Relaxed structures from a DFT study of amorphous Ni36Al54O10; melt-quenched

They can include metastable forms, forms that only their symmetry keeps from distorting, and reference structures, such as a clean host or a free molecule. Many lattices were held, and may come from another functional. Learned potentials proposed many of the starting structures, and made any amorphous part.

A cell of the glass (76 Al, 50 Ni and 14 O atoms), relaxed in PBEsol with its volume free:
140
Lattice="12.1769 0 0 0 12.1769 0 0 0 12.1769" pbc="T T T"
O 2.451 0.617 0.047
Al 5.577 5.421 0.211
Ni 5.943 7.943 0.413
Ni 6.802 1.264 0.508
Al 10.287 5.477 0.473
Al 1.47 5.937 0.554
Al 9.579 1.239 0.784
O 8.808 6.444 0.757
O 3.862 10.849 0.789
Al 7.806 3.32 0.931
Ni 3.623 4.714 1.13
Ni 4.828 2.436 1.201
Al 10.026 10.46 1.289
Al 11.611 3.29 1.436
Al 7.54 9.455 1.422
O 6.805 4.816 1.481
Al 11.757 7.894 1.597
Ni 0.663 10.234 1.556
Al 2.467 11.87 1.711
Al 4.909 9.733 1.824
O 10.915 1.72 1.912
Ni 1.622 3.833 1.898
Al 7.499 6.489 1.975
Al 2.29 8.455 2.028
O 10.596 4.648 2.103
Al 4.408 6.843 2.309
Ni 7.813 11.741 2.334
Al 12.028 0.411 2.404
Al 5.603 0.498 2.444
O 8.432 3.068 2.672
O 10.861 11.264 2.675
Al 5.418 4.243 2.8
Al 3.346 2.349 2.983
Ni 6.349 8.178 3.072
Al 0.948 5.752 3.251
O 8.452 5.813 3.349
Al 9.414 4.368 3.365
Al 7.61 1.714 3.575
Ni 1.643 0.844 3.734
Ni 3.269 4.944 3.674
Ni 0.614 8.299 3.721
Ni 3.812 11.97 3.728
Ni 3.89 8.857 3.774
Ni 5.767 10.546 3.83
Al 10.312 8.316 3.924
Al 1.846 10.485 3.893
Al 7.94 9.784 4.039
Al 9.622 11.693 3.959
Al 1.239 3.251 4.191
Ni 5.327 2.294 4.319
O 10.483 0.992 4.501
Ni 5.351 6.361 4.54
Al 7.814 6.809 4.706
Al 2.728 7.097 4.692
O 9.828 3.901 5.003
Al 5.814 0.207 5.284
Al 12.127 0.72 5.311
Al 6.228 4.23 5.384
Al 5.912 8.605 5.372
Al 11.926 9.83 5.426
Al 3.118 1.056 5.582
Al 9.76 2.196 5.609
Ni 3.307 3.37 5.562
Ni 1.556 5.17 5.635
Al 12.069 6.962 5.576
Al 3.959 10.36 5.6
Ni 9.601 9.946 5.655
Ni 1.958 8.971 5.907
Ni 7.328 1.983 6.047
Ni 9.686 7.283 6.045
Al 4.009 5.481 6.296
Ni 7.041 10.605 6.282
O 11.549 2.203 6.362
Al 9.177 4.947 6.436
Ni 1.647 11.494 6.419
Ni 4.153 7.855 6.735
Al 0.176 3.785 6.83
Al 4.936 2.458 7.027
Al 9.016 11.852 7.006
Ni 11.327 11.333 7.11
Al 8.238 8.731 7.265
Ni 4.138 11.841 7.357
O 10.777 4.473 7.462
Al 6.163 6.635 7.492
Al 1.833 6.951 7.463
Ni 7.202 4.214 7.552
Ni 10.68 8.834 7.58
Ni 2.518 1.685 7.782
Al 2.525 4.152 7.845
Al 6.474 0.214 7.905
Al 10.853 6.35 7.929
Al 0.654 9.581 7.867
Al 12.12 1.233 8.003
Al 8.508 2.248 8.033
Al 3.142 9.587 8.034
Al 5.757 9.663 8.07
Ni 8.384 6.435 8.403
Ni 3.841 6.164 8.77
Al 2.011 11.859 8.914
Ni 6.358 2.351 9
Ni 10.006 0.777 9.111
Al 5.424 4.498 9.104
Al 10.771 3.499 9.167
Al 4.319 0.967 9.29
Ni 1.006 3 9.297
Ni 0.065 7.744 9.308
Al 10.901 10.676 9.318
Ni 7.501 8.548 9.526
Al 8.173 11.004 9.478
Ni 3.633 3.082 9.643
Al 9.856 7.979 9.703
Ni 4.456 8.418 9.666
Al 0.547 5.389 9.791
Ni 4.194 10.875 9.779
Al 8.093 4.477 9.91
Al 2.27 7.492 10.113
Ni 1.545 9.873 10.086
Ni 10.223 5.603 10.214
Al 6.019 6.894 10.286
Ni 6.289 0.132 10.424
Al 8.166 1.686 10.609
O 6.442 5.093 10.765
Al 11.631 1.695 10.909
Al 3.104 4.943 10.876
Al 6.112 9.858 10.947
Al 5.437 2.548 11.168
Ni 9.177 9.701 11.222
Ni 10.566 11.752 11.439
Ni 9.747 3.367 11.454
Al 11.556 9.326 11.484
Ni 0.456 3.869 11.617
Ni 11.791 6.872 11.563
Al 3.443 9.5 11.616
Al 0.911 11.619 11.641
Al 8.22 7.614 11.71
Al 4.354 0.138 11.889
Al 2.489 2.519 12.013
Ni 3.656 7.031 12.073
Ni 1.412 8.404 12.117
Al 7.962 11.561 12.093

A cell of the glass (76 Al, 50 Ni and 14 O atoms), relaxed in PBEsol with its volume free:
140
Lattice="12.1531 0 0 0 12.1531 0 0 0 12.1531" pbc="T T T"
Al 2.447 4.827 0.03
Ni 10.074 11.966 0.265
Al 10.797 4.456 0.582
Ni 4.491 5.773 0.727
Al 8.232 10.376 0.725
Ni 0.567 6.069 0.856
Al 6.33 7.872 1.036
Al 0.601 2.152 1.053
Ni 2.779 0.713 1.162
Ni 6.524 4.144 1.208
Al 8.283 5.746 1.235
Al 1.316 8.393 1.228
Al 0.819 11.329 1.186
Al 5.149 11.672 1.383
Al 4.175 3.373 1.456
Ni 3.022 10.373 1.515
Ni 11.059 8.54 1.624
Al 10.072 1.682 1.823
Al 7.048 1.972 1.938
Ni 4.207 8.027 2.009
Ni 10.395 6.291 2.204
Al 2.682 6.167 2.333
Al 8.7 8.243 2.284
Al 10.47 10.73 2.285
Ni 8.52 -0.001 2.446
Ni 6.734 10.094 2.454
O 5.489 0.987 2.582
Al 5.637 5.899 2.686
Al 0.382 4.755 2.876
Al 9.851 4.166 3.147
Ni 0.527 9.984 3.05
O 4.041 3.178 3.238
Ni 0.449 7.185 3.179
Ni 11.666 2.529 3.445
Ni 6.549 7.912 3.502
Al 0.051 0.248 3.612
Al 7.087 4.003 3.642
Al 2.356 8.489 3.595
Al 4.802 9.702 3.677
Al 2.673 11.283 3.652
Ni 8.629 2.261 3.834
Al 6.631 12.102 3.78
Al 4.492 1.672 4.059
Al 8.593 6.393 4.094
Al 10.726 8.348 4.086
Al 8.425 10.07 4.099
O 2.995 0.748 4.358
Ni 1.968 5.658 4.648
Ni 10.973 5.873 4.596
Al 3.941 4.354 4.657
Ni 10.848 10.671 4.69
Al 9.615 0.454 4.847
Al 4.42 7.284 4.763
O 5.691 0.784 5.044
Ni 6.223 5.732 4.983
Al 0.866 3.466 5.193
Ni 8.687 4.451 5.377
Al 0.913 10.334 5.409
Al 10.418 2.914 5.495
Ni 3.156 9.541 5.494
Al 0.546 7.351 5.642
O 3.996 2.691 5.677
Al 7.199 7.892 5.673
Ni 11.96 1.062 5.865
Al 2.532 1.37 6.011
Ni 9.348 9.094 6.035
Al 7.965 2.436 6.473
Al 8.181 11.031 6.544
Ni 9.238 6.648 6.637
O 6.362 11.07 6.583
Ni 4.365 5.732 6.66
Al 5.093 9.802 6.665
Al 5.581 0.507 6.826
Al 11.274 5.227 6.763
Al 2.892 7.599 6.946
Al 1.988 4.983 7.049
Al 11.169 11.2 7.027
Al 7.259 5.311 7.139
O 3.758 0.438 7.177
O 6.231 2.193 7.176
O 6.267 8.549 7.223
Al 4.661 3.438 7.276
Ni 9.415 0.747 7.392
Ni 1.131 9.133 7.426
Ni 1.302 2.656 7.52
Al 2.753 10.887 7.513
Al 10.981 8.412 7.584
Ni 9.454 3.997 7.755
Al 8.068 8.556 7.941
Al 11.138 2.261 7.975
Ni 0.67 6.778 8.063
Al 5.498 7.157 8.19
Ni 0.747 0.375 8.28
O 4.345 10.276 8.262
Ni 9.526 10.328 8.428
O 6.082 0.208 8.773
Al 3.012 1.302 8.822
Ni 0.012 4.391 8.754
Ni 3.183 6.159 8.883
Ni 5.642 4.974 8.957
Al 10.328 6.152 9.02
Al 6.381 2.175 9.109
Al 7.919 12.066 9.052
Ni 7.702 6.774 9.331
Al 0.511 10.476 9.371
Al 2.17 8.275 9.532
Ni 4.303 3.075 9.638
Al 2.193 3.947 9.568
Al 7.847 4.395 9.588
Al 5.128 11.059 9.623
Ni 8.696 2.101 9.728
Al 10.399 0.199 9.871
Ni 11.844 8.238 9.904
Al 9.497 8.431 10.029
Al 0.575 1.937 10.142
O 3.84 0.02 10.176
Al 10.418 3.81 10.176
Al 0.762 6.088 10.429
Al 6.902 8.734 10.616
Al 4.61 6.56 10.671
Ni 8.682 10.571 10.673
O 5.329 9.704 10.761
Ni 9.124 5.686 11.127
Ni 0.171 12.026 11.213
Al 5.468 4.116 11.307
Al 4.582 1.441 11.375
Ni 0.458 3.891 11.368
Ni 1.481 9.649 11.405
Al 2.514 11.731 11.366
Ni 6.764 6.135 11.523
Al 7.837 0.61 11.655
Ni 10.727 2.053 11.685
Ni 2.567 2.509 11.733
Ni 2.585 7.214 11.679
Al 11.041 9.902 11.68
Al 10.883 7.108 11.912
Al 3.962 9.13 11.92
O 5.933 0.415 12.031
Al 8.418 3.282 11.977
Ni 8.558 8.013 12.15

A cell of the glass (76 Al, 50 Ni and 14 O atoms), relaxed in PBEsol with its volume free:
140
Lattice="12.2125 0 0 0 12.2125 0 0 0 12.2125" pbc="T T T"
Ni 3.962 7.714 0.081
Al 2.121 6.177 0.167
Ni 1.332 8.476 0.26
Ni 11.071 6.787 0.37
Al 8.618 7.408 0.447
Ni 8.948 9.822 0.406
Al 3.81 12.092 0.615
Al 11.252 9.207 0.669
Al 6.919 11.093 0.948
Al 9.36 12.114 0.921
Ni 7.917 4.917 1.017
Al 6.037 6.727 1.034
Al 6.242 3.206 1.134
Ni 2.369 3.933 1.212
Al 0.142 4.927 1.185
Al 1.63 10.548 1.284
Ni 12.154 2.619 1.412
Al 9.222 2.813 1.354
Al 11.954 0.329 1.713
Al 4.829 9.362 1.661
Ni 7.419 1.083 1.756
Ni 4.276 1.885 1.764
Ni 4.005 5.686 1.918
O 3.516 10.781 1.95
Al 9.836 5.674 2.205
Al 2.003 1.763 2.325
Al 0.092 7.416 2.253
Al 2.763 7.689 2.286
Ni 9.923 8.215 2.401
Al 7.438 8.925 2.392
O 10.416 11.974 2.429
O 0.903 11.48 2.646
Ni 7.749 6.669 2.906
Ni 7.593 3.26 3.056
Al 6.068 5.109 3.12
Al 3.948 3.642 3.235
Al 10.024 10.452 3.309
Ni 5.141 7.629 3.391
Al 11.193 3.186 3.493
Al 1.557 4.67 3.517
Al 7.114 11.334 3.512
Al 5.94 1.555 3.61
Al 3.696 11.469 3.696
O 10.266 4.861 3.907
Al 8.793 1.395 3.974
Ni 1.333 6.954 4.1
Ni 3.665 1.54 4.152
Al 0.814 11.079 4.35
O 8.831 11.488 4.319
O 10.538 1.776 4.399
Al 3.696 5.983 4.445
O 11.467 10.299 4.444
Al 9.008 7.756 4.545
O 2.417 10.371 4.511
Al 8.438 4.793 4.596
Al 11.566 8.487 4.555
O 0.167 4.009 4.714
Al 2.749 8.615 4.88
Al 11.544 5.821 4.962
Al 5.731 9.45 5.027
Ni 5.712 3.575 5.05
Ni 5.484 11.795 5.084
Al 6.59 6.76 5.274
O 0.717 0.291 5.357
Ni 3.18 3.685 5.648
Al 11.329 0.968 5.739
O 8.304 1.29 5.733
Al 2.244 1.191 5.936
Ni 4.481 7.622 6.111
Al 8.563 11.735 6.151
Al 4.892 1.513 6.271
Ni 0.682 7.525 6.29
Al 0.868 3.631 6.38
Ni 10.409 7.546 6.389
Ni 7.205 4.769 6.604
O 10.298 12.093 6.63
O 11.989 2.239 6.729
Al 7.693 2.514 6.842
Al 2.272 5.865 6.796
Al 4.026 10.99 6.764
Al 4.839 5.232 6.877
Al 8.044 8.713 6.92
Ni 6.627 10.757 7.139
Al 8.782 6.23 7.427
Al 2.517 8.601 7.521
Ni 5.539 3.178 7.677
Ni 6.385 6.948 7.792
Al 11.909 8.958 7.797
O 0.033 10.721 7.764
Al 11.406 5.943 7.94
Ni 3.387 0.74 8.037
Al 3.048 3.236 8.08
Al 5.211 8.946 8.156
Ni 9.08 4.047 8.315
Al 10.72 11.629 8.345
Ni 3.853 6.846 8.406
Al 1.408 11.741 8.425
Al 12.07 2.109 8.519
Ni 8.726 10.228 8.558
Ni 0.831 4.315 8.708
Ni 1.193 6.963 8.701
Al 7.825 0.203 8.773
Ni 10.016 7.964 8.773
Al 6.958 4.918 9.013
Ni 3.226 10.317 9.021
Al 5.289 11.59 8.989
Ni 7.367 2.451 9.216
Ni 9.741 1.869 9.503
Ni 4.65 4.603 9.484
Ni 1.919 1.86 9.743
Al 4.924 2.02 9.676
Al 7.741 7.949 9.662
Al 10.92 3.969 9.765
Al 2.535 5.385 9.871
Ni 12.078 0.422 10.039
Al 2.54 8.167 10.239
Al 5.254 6.974 10.307
Al 10.132 9.664 10.414
Ni 3.479 0.134 10.516
Al 9.777 6.239 10.512
Al 12.027 7.88 10.47
Al 7.581 10.467 10.636
Ni 9.535 11.934 10.552
Ni 0.205 5.578 10.835
Al 8.555 3.819 10.912
Al 1.498 10.729 10.871
Al 4.416 9.747 11.023
Ni 6.245 3.666 11.053
Ni 7.3 6.053 11.162
Al 7.669 1.192 11.329
Ni 5.692 11.589 11.312
Al 0.865 3.301 11.355
Al 10.857 1.67 11.663
Al 3.203 2.28 11.791
Al 4.378 4.821 11.938
Ni 11.466 11.286 11.861
Ni 5.428 1.51 11.991
Ni 6.491 8.761 11.953
Ni 1.35 0.65 12.104
Ni 10.556 4.203 12.115
